Simulation summary

PBEsol predicts that O on N's site in beta-Si3N4 (P63/m) (2c (on the threefold axis) N site, charge +1) has an O–Si interatomic distance (3 closest Si neighbours) of 1.80 Å and a longitudinal force constant ΦL(O–Si) for the 3 Si atoms nearest to O of 5.3 eV/Å².

HSE06 gives O replacing C in 4H-CSi (P6_3mc) (4H polytype, +2 charge state at the carbon h site) an O–Si interatomic distance (3 closest Si neighbours) of 1.99 Å, a longitudinal force constant ΦL(O–Si) for the 3 Si atoms nearest to O of -2.1 eV/Å², an interatomic distance r(O–Si) to the 4th closest Si atom of 2.02 Å and a k_stretch(O–Si) for the 4th nearest Si of -2.6 eV/Å².